Simulation summary

Calculations on BiTl₂SbSe₄ (space group C2/m) with LDA (remark: doubtful: it includes the strain energy of another functional's geometry) yield a formation energy from the elements of -0.35 eV per atom.

Calculations on antimony phosphate (space group P2₁/m) with MACE-MPA-0 (machine-learned potential) (remark: doubtful) yield a formation energy from the elements of -2.03 eV per atom.